Computed values

| Crystal | Symmetry | Case | Functional | Remark | Br-Zn bond length (3 nearest Zn atoms) [Å] | Br–Zn stretching force constant for the 3 nearest Zn neighbors [eV/Å²] | Nearest-neighbor Br–Ga distance [Å] | Spring constant for stretching between bromine and the closest gallium atom [eV/Å²] |
|---|---|---|---|---|---|---|---|---|
| rhombohedral Ga1 In1 O4 Zn1 | R3m | Br_O center, ordered model, (1 Ga + 3 Zn)-coordinated O site, charge +1 | PBEsol | its small supercell probably lowers the symmetry | 2.41 | 4.5 | 2.53 | 3.0 |